Task: estimate the GGA-PBEsol result for tetragonal AgPdSr<sub>2</sub>N in P4/mmm, #123.
Answer: bulk modulus 65 GPa